Computed values

a free-standing (100) film of 8 cation layers cut from tetragonal (P42/nmc) HfO2, indexed on a 3.6 × 3.6 × 5.2 Å cell, in-plane lattice relaxed, with areas as cut, bare by LDA on r2SCAN+rVV10 geometries (remark: not checked against measurements; the film left that phase as it relaxed, and what it became depends on the search) -> surface excess energy per unit area relative to the parent crystal, averaged over both sides 0.999 J/m², energy with respect to the bulk monoclinic (P21/c) phase 401.1 meV per cation, abs(E_vac(top face) − E_vac(bottom face)) 0.00 eV
Pca2_1 Hf0.5Zr0.5O2 (111) slab in vacuum (5 cation layers), polar axis c, Hf and Zr in alternate planes, 1×2 cell, with 3 × (F⁻ added on the positive face and O replaced by F on the negative face) per 91 Å² cell by one-shot HSE06 on r2SCAN+rVV10 orbitals and geometries (remark: not checked against measurements; includes the effect of the field from its faces' net charge) -> surface excess energy per unit area, averaged over the top and bottom surfaces and referenced to the crystal and free HF and H2O at 0 K 0.628 J/m², ΔE vs. bulk m-phase (P21/c) and free HF and H2O at 0 K 243.9 meV per cation, E(modified film + released H2O) − E(bare film + consumed HF), per pair of charges added to the faces -2.522 eV
T-phase (P42/nmc) ZrO2 (001) film with 6 layers of metal ions and vacuum on both sides, indexed on a 3.6 × 3.6 × 5.2 Å cell, with 1 × (O replaced by 2 F) on each face per 26 Å² cell by HSE06 on r2SCAN+rVV10 geometries (remark: not checked against measurements; the film left that phase as it relaxed, and what it became depends on the search) -> surface excess energy per unit area, averaged over the top and bottom surfaces and referenced to the crystal and free HF and H2O at 0 K -0.243 J/m², ΔE vs. bulk m-phase (P21/c) and free HF and H2O at 0 K 30.0 meV per cation, ΔE_rxn per O exchanged for 2 F (clean-slab reference, HF consumed, H2O formed, negative if favored) -2.445 eV, abs(E_vac(top face) − E_vac(bottom face)) 0.00 eV